Computed values

the gas-phase reaction PCl2Br → PCl2 + Br by PBE0-D3(BJ) -> interatomic distance from phosphorus to the bromine atom of the leaving ligand in the reactant 2.221 angstrom, summed Wiberg-Mayer bond order to the departing ligand 0.96, inverse compliance constant of the breaking bond 199 N/m, total Bader charge of the departing ligand in the reactant complex -0.34 e, bond snapping energy (electronic, unrelaxed fragments) 271 kJ/mol